Simulation summary

hybrid DFT (HSE06) predicts that B on Si's site near the interface of SiO2 on Si(001) (model 3) (1.5 Å from interface 2 in a-SiO2, coordinated by 4 O) (remark: one site in one model; shallow levels aren't counted) has a q for all EF within the Si band gap of -1 e.